K2PdBr4 (space group P4/mmm), +2% uniaxial strain parallel to [001]
functional: LDA
energy relative to the unstrained cell: 0.827 meV/atom
uniaxial stress, positive in tension: 0.426 GPa

C (space group Fd-3m), +1.6% biaxial strain in the (001) plane
functional: PET-OMat-S (machine-learned potential)
energy relative to the unstrained cell: 9.457 meV/atom
mean in-plane stress, positive in tension: 16.45 GPa

rocksalt MgO, -1% equibiaxial strain in (111)
functional: PET-OMAD-S (machine-learned potential)
energy relative to the unstrained cell: 2.453 meV/atom
mean in-plane stress, positive in tension: -4.212 GPa

zinc-blende ZnS (space group F-43m), +2.25% shear strain between [001] and [110]
functional: RPBE+D3
energy relative to the unstrained cell: 1.367 meV/atom
shear stress: 1.019 GPa

NiAs-type IrSn, -1.6% equibiaxial strain in (0001)
functional: PET-OMat-S (machine-learned potential)
energy relative to the unstrained cell: 7.938 meV/atom
mean in-plane stress, positive in tension: -4.186 GPa

NaAlSi (space group P4/nmm), -2% equibiaxial strain in (001)
functional: GGA-PBEsol
energy relative to the unstrained cell: 6.122 meV/atom
mean in-plane stress, positive in tension: -2.412 GPa

BeTe (space group F-43m), biaxially strained by +1.6% in the (001) plane, cell otherwise fixed
functional: PET-MAD-S 1.6 (machine-learned potential)
energy relative to the unstrained cell: 4.654 meV/atom
mean in-plane stress, positive in tension: 1.954 GPa

Mg3ZnO4 (space group P4/mmm), -0.8% equibiaxial strain in (001)
functional: PET-MAD-S 1.6 (machine-learned potential)
energy relative to the unstrained cell: 1.276 meV/atom
mean in-plane stress, positive in tension: -2.774 GPa

CaAlSiH (space group P3m1), -1% equibiaxial strain in (0001)
functional: PET-OMAD-S (machine-learned potential)
energy relative to the unstrained cell: 1.772 meV/atom
mean in-plane stress, positive in tension: -1.720 GPa

InAl2P2As (space group I-4m2), +3% equibiaxial strain in (001)
functional: GGA-PBEsol
energy relative to the unstrained cell: 12.77 meV/atom
mean in-plane stress, positive in tension: 2.914 GPa

zincblende CdS, +4.5% equibiaxial strain in (001)
functional: GGA-PBE
energy relative to the unstrained cell: 14.30 meV/atom
mean in-plane stress, positive in tension: 1.937 GPa

zincblende InP, -1% equibiaxial strain in (001)
functional: PET-MAD-S 1.6 (machine-learned potential)
energy relative to the unstrained cell: 1.323 meV/atom
mean in-plane stress, positive in tension: -0.824 GPa

cubic CdF2, +0.8% equibiaxial strain in (001)
functional: PET-OMat-S (machine-learned potential)
energy relative to the unstrained cell: 0.909 meV/atom
mean in-plane stress, positive in tension: 1.312 GPa

beta-brass (CuZn) (space group Pm-3m), -2% equibiaxial strain in (111)
functional: MACE-MPA-0 (machine-learned potential)
energy relative to the unstrained cell: 8.584 meV/atom
mean in-plane stress, positive in tension: -5.473 GPa

zinc-blende CdTe (space group F-43m), +3% biaxial strain in the (001) plane
functional: SCAN
energy relative to the unstrained cell: 7.378 meV/atom
mean in-plane stress, positive in tension: 1.103 GPa

rocksalt CaO, -1.5% uniaxial strain parallel to [001]
functional: rigid-ion Morse (force field)
energy relative to the unstrained cell: 2.632 meV/atom
uniaxial stress, positive in tension: -4.268 GPa